Computed values

Formula & Space group & System & Functional & Remark & Result \\
\hline
wolframite-type InVO$_{4}$ & P2/c, no. 13 & hydrogen atom occupying an oxygen lattice site (4-fold site), substitution level 1/32 & HSE & - & ⟨d$_{NN}$⟩ (dopant site, 4-fold coordination) 2.151 Å \\
Ag4CdGe2S7 & Cc & Sn substituting for S (site 7 of 7), 1 in 14 & HSE & - & ⟨d$_{NN}$⟩ (dopant site, 4-fold coordination) 2.729 Å; change in average atomic volume 0.824 % \\
chalcopyrite CdSnAs$_{2}$ & I-42d, no. 122 & ruthenium atom occupying a cadmium lattice site, substitution level 1/8 & r²SCAN & - & ⟨d$_{NN}$⟩ (dopant site, 4-fold coordination) 2.360 Å; change in average atomic volume -1.876 % \\
LuCu$_{6}$O$_{8}$ & Fm-3m, no. 225 & silver atom occupying a copper lattice site, 16.7% Ag substitution & r²SCAN & - & ⟨d$_{NN}$⟩ (dopant site, 4-fold coordination) 2.125 Å; change in average atomic volume 4.113 % \\
La$_{6}$MoO$_{12}$ & R-3, no. 148 & sulfur atom occupying an oxygen lattice site (next to 4 La), substitution level 1/24 & HSE & - & ⟨d$_{NN}$⟩ (dopant site, 4-fold coordination) 2.839 Å; change in average atomic volume 7.067 % \\
Cu$_{3}$AsS$_{4}$ & P-43m, no. 215 & platinum atom occupying a copper lattice site, substitution level 1/12 & r²SCAN & - & ⟨d$_{NN}$⟩ (dopant site, 4-fold coordination) 2.317 Å; change in average atomic volume 1.110 % \\
hexagonal GaTe & - & niobium atom occupying a gallium lattice site, substitution level 1/16 & r2SCAN+D3(BJ) & doubtful: a missing or small moment may come from starting with too little spin, or none & ⟨d$_{NN}$⟩ (dopant site, 4-fold coordination) 2.647 Å \\
scheelite-type BaWO$_{4}$ & I4$_{1}$/a, no. 88 & silver atom occupying a tungsten lattice site, substitution level 1/4 & r²SCAN & - & ⟨d$_{NN}$⟩ (dopant site, 4-fold coordination) 1.944 Å; change in average atomic volume 0.431 % \\